{"formula": "ZrNbGa", "sg": "I4/mmm, No. 139", "xc": "r2SCAN", "density [g/cm³]": 7.44, "energy above competing phases [meV/atom]": -2, "cohesive energy [eV/atom]": 5.50, "states at Fermi level [per eV per atom]": 0.86}
{"formula": "Mg8Tl", "sg": "I4/mmm, No. 139", "xc": "r2SCAN", "density [g/cm³]": 3.27, "energy above competing phases [meV/atom]": 12, "cohesive energy [eV/atom]": 1.76, "states at Fermi level [per eV per atom]": 0.37}
{"formula": "LaGaSe2", "sg": "P2_1/m, No. 11", "xc": "r2SCAN", "density [g/cm³]": 6.08, "energy above competing phases [meV/atom]": 69, "cohesive energy [eV/atom]": 4.53}
{"formula": "spinel Y2CdSe4", "xc": "r2SCAN", "density [g/cm³]": 4.98, "energy above competing phases [meV/atom]": 4, "cohesive energy [eV/atom]": 4.56}
{"formula": "Fe5Sn", "sg": "P-3m1, No. 164", "xc": "r2SCAN", "density [g/cm³]": 8.38, "energy above competing phases [meV/atom]": 49, "cohesive energy [eV/atom]": 4.38, "states at Fermi level [per eV per atom]": 0.56}
{"formula": "AsTe", "sg": "P-3m1, No. 164", "xc": "r2SCAN+D4", "density [g/cm³]": 6.26, "energy above competing phases [meV/atom]": 40, "states at Fermi level [per eV per atom]": 0.04}
{"formula": "ordered Mg0.2Zn0.8O", "sg": "P3m1, No. 156", "xc": "r2SCAN", "density [g/cm³]": 5.14, "energy above competing phases [meV/atom]": 22, "cohesive energy [eV/atom]": 4.06}
{"formula": "Li3PS4", "sg": "Pmn2_1, No. 31", "xc": "r2SCAN+rVV10", "density [g/cm³]": 1.93, "cohesive energy [eV/atom]": 3.67}
{"formula": "Ag2Cd2SnSe5", "sg": "C2/m", "xc": "r2SCAN+rVV10", "density [g/cm³]": 7.13, "energy above competing phases [meV/atom]": 42, "cohesive energy [eV/atom]": 3.02, "states at Fermi level [per eV per atom]": 0.25}
{"formula": "La2(CN2)3", "sg": "C2/m", "xc": "r2SCAN+rVV10", "density [g/cm³]": 4.06, "energy above competing phases [meV/atom]": -321, "cohesive energy [eV/atom]": 6.44}
{"formula": "NiSi3P4", "sg": "I-42m", "xc": "r2SCAN+rVV10", "density [g/cm³]": 3.22, "energy above competing phases [meV/atom]": -18, "cohesive energy [eV/atom]": 4.50}
{"formula": "Zn16Sn16As24N8Cl", "sg": "P2, No. 3", "case": "no spin", "xc": "r2SCAN", "density [g/cm³]": 5.73, "cohesive energy [eV/atom]": 2.93, "states at Fermi level [per eV per atom]": 0.087}
{"formula": "LaSm3Fe4O12", "sg": "Pm, No. 6", "xc": "r2SCAN+U", "density [g/cm³]": 7.05, "energy above competing phases [meV/atom]": 5}
{"formula": "TiTaN2", "sg": "P4/mmm, No. 123", "xc": "r2SCAN+rVV10", "density [g/cm³]": 10.62, "energy above competing phases [meV/atom]": 149, "cohesive energy [eV/atom]": 7.29, "states at Fermi level [per eV per atom]": 0.41}
{"formula": "γ-TiAl", "sg": "P4/mmm, No. 123", "xc": "r2SCAN+rVV10", "density [g/cm³]": 3.89, "energy above competing phases [meV/atom]": -22, "cohesive energy [eV/atom]": 4.77, "states at Fermi level [per eV per atom]": 0.76, "observed": "TiAl (L1_0, P4/mmm): cohesive energy 4.51 eV per atom; TiAl (γ, tetragonal, P4/mmm): density 3.84 g/cm³"}
{"formula": "La2CuGe6", "sg": "Amm2, No. 38", "xc": "r2SCAN", "density [g/cm³]": 6.68, "energy above competing phases [meV/atom]": 68, "cohesive energy [eV/atom]": 4.38, "states at Fermi level [per eV per atom]": 0.27}
{"formula": "post-perovskite MgGeO3", "sg": "Cmcm, No. 63", "xc": "r2SCAN", "density [g/cm³]": 5.29, "energy above competing phases [meV/atom]": 135, "cohesive energy [eV/atom]": 5.01, "observed": "MgGeO3 (ilmenite, R-3): density 4.97 g/cm³"}
{"formula": "Mg2InAsN4", "sg": "Pmn21", "xc": "r2SCAN", "density [g/cm³]": 4.79, "energy above competing phases [meV/atom]": -12, "cohesive energy [eV/atom]": 4.01}
{"formula": "YSbSe3", "sg": "Pnma, No. 62", "xc": "r2SCAN+rVV10", "density [g/cm³]": 5.73, "energy above competing phases [meV/atom]": 54, "cohesive energy [eV/atom]": 4.24}
{"formula": "CaLaCoNbO6", "sg": "Pc, No. 7", "xc": "r2SCAN+U", "density [g/cm³]": 5.71, "energy above competing phases [meV/atom]": -6}
{"formula": "orthorhombic LuFeO3", "sg": "Pnma", "xc": "r2SCAN", "density [g/cm³]": 8.51, "energy above competing phases [meV/atom]": 6, "cohesive energy [eV/atom]": 6.28, "observed": "density 8.46 g/cm³ (single crystal, X-ray density, X-ray diffraction)"}
{"formula": "Rb2Ba6Sb5HO", "sg": "I4/mcm, No. 140", "xc": "r2SCAN", "density [g/cm³]": 4.82, "energy above competing phases [meV/atom]": 14, "cohesive energy [eV/atom]": 3.40}
{"formula": "Rb2ThSi3O9", "sg": "P6_3/m, No. 176", "xc": "r2SCAN", "density [g/cm³]": 4.25, "energy above competing phases [meV/atom]": -27, "cohesive energy [eV/atom]": 6.25}
{"formula": "Fe7Al3", "sg": "R-3m", "xc": "r2SCAN", "density [g/cm³]": 6.41, "energy above competing phases [meV/atom]": 72, "cohesive energy [eV/atom]": 4.48, "states at Fermi level [per eV per atom]": 0.99}